Simulation summary

reaction CH3OH* → CH3* + OH* on Ru(0001) precovered with 1.3 (EtCp) per nm², A = 1.59 nm² / rev-vdW-DF2 (remark: not checked against measurements) / reaction energy (each species adsorbed separately) -0.86 eV